1. Ga1 Nb3 Ru4 in R$\bar{3}$m, No. 166: PET-MAD-S 1.6 (machine-learned potential) heat of formation -0.4 eV/atom
2. Nb3 S8 Ta1 in Immm, No. 71: MS1 (remark: doubtful: it includes the strain energy of another functional's geometry) heat of formation -0.9 eV/atom
3. B2 N1 P1 in Pmc2$_1$, No. 26: HSE06 heat of formation -0.4 eV/atom
4. Cr1 O6 Os1 Tl1 in P312, No. 149: PBEsol heat of formation -1.3 eV/atom
5. Zr3MoVRuSi3 in Pm: PBEsol heat of formation -0.8 eV/atom
6. Co5GaAl4 in P4/mmm: r2SCAN heat of formation -0.5 eV/atom
7. Ge1 Ni3 Si2 Ti3 in P$\bar{6}$2m, No. 189: LDA (remark: doubtful: it includes the strain energy of another functional's geometry) heat of formation -0.8 eV/atom
8. Br2 Cd1 Cl2 Rb2 in I4/mmm, No. 139: PET-OMAD-S (machine-learned potential) heat of formation -1.6 eV/atom